1. alpha-quartz silicon(IV) oxide (P3<sub>2</sub>21), Al<sub>Si</sub>–v<sub>O</sub>, charge +1, C1 symmetry, atom: the defect's Al, with 3 O as neighbours: r²SCAN single-atom spring constant k<sub>max</sub> along the stiffest direction with all other atoms clamped 47.2 eV/Å², middle eigenvalue of the on-site force-constant matrix with all other atoms held fixed 43.4 eV/Å², on-site force constant along the softest direction (all other atoms fixed) 4.56 eV/Å²
2. zinc monosulfide (ZnS) (F-43m), 90° Shockley partial dislocation, Burgers vector 1/6⟨112⟩, line along ⟨110⟩, glide plane (111), core structure: glide set, unreconstructed, dipole array with cores 18 Å apart: r²SCAN (remark: not checked against measurements) shortest Zn–S bond in the Zn dislocation core 2.22 Å, length of the most extended zinc–sulfur bond at the zinc core 2.54 Å
3. gas-phase reaction PbI2 → PbI + I: PBE0-D3(BJ) (remark: spin-orbit coupling is treated only roughly) ΔH<sub>diss</sub>(298 K) of the bond 221.1 kJ/mol, molar reaction entropy Δ_rS_m at 298 K and 1 bar 112 J/(mol K)
4. c-boron nitride, Mn<sub>B</sub> center, ground-state structure at each charge state q: HSE06 (remark: not checked against measurements) ΔE^f (q = -1, E<sub>F</sub> = E<sub>v</sub>, hydrostatic, ΔV/V<sub>0</sub> = -1.5%) 448 meV, ΔE^f (q = -1, E<sub>F</sub> = E<sub>v</sub>, hydrostatic, ΔV/V<sub>0</sub> = +1.5%) -439 meV, E<sub>f</sub>(ε) − E<sub>f</sub>(0) for charge state q = -1 with E<sub>F</sub> at the VBM, biaxial strain ε = -2% in the (001) plane, most favorable orientation 811 meV, E<sub>f</sub>(ε) − E<sub>f</sub>(0) for charge state q = -1 with E<sub>F</sub> at the VBM, biaxial strain ε = +2% in the (001) plane, most favorable orientation -1107 meV, ΔE<sub>form</sub> (-1% strain, uniaxial stress ∥ [110], q = -1, E<sub>F</sub> at VBM, most stable orientation) 176 meV, ΔE<sub>form</sub> (+1% strain, uniaxial stress ∥ [110], q = -1, E<sub>F</sub> at VBM, most stable orientation) -283 meV
5. amorphous InGaZnO4 of low density (5.53 g/cm³), O atom (bonded to 2 Ga and 1 Zn; 2.57 Å from the defect) at interstitial H (charge -1; as H on metal; nearest metals Zn at 1.6 Å, Ga at 2.0 Å, Zn at 3.0 Å, Zn at 3.1 Å and In at 3.2 Å): r²SCAN (remark: such values missed their lab check; a learned potential made the glass; usually not the lowest form at this charge) ¹⁷O C_Q 5.65 MHz, asymmetry parameter η of the electric field gradient tensor 0.56
6. CHCCCH adsorbed on Ru(10-15): detailed balance with unit sticking on optB88-vdW//rev-vdW-DF2 (remark: the same calculation in rev-vdW-DF2 missed its lab check on binding energies) log10 of the desorption rate constant in s⁻¹ at 200 °C -31.3, log10 of the desorption rate constant in s⁻¹ at 300 °C -22.7, log10 of the desorption rate constant in s⁻¹ at 400 °C -16.7
7. Ni/Si-terminated NiSi(010) with one Ni atom 5.0 Å below the surface replaced by Sn, indices refer to a cell with b < a < c: RPBE on rescaled rev-vdW-DF2 geometries (remark: the same calculation in rev-vdW-DF2 missed its lab check on pure metals) substitution energy (Sn taken from solid α-Sn, Ni returned to ferromagnetic solid Ni) 3.92 eV
8. copper (Cu) (Fm-3m), substrate-free layer, 0.62 nm thick, parallel to the (111) plane, 3 layers of atoms, upper face decorated with ordered chlorine adatoms at an areal density of 9 nm⁻²: RPBE on rescaled r2SCAN geometries max. site magnetic moment 0.00 Bohr magnetons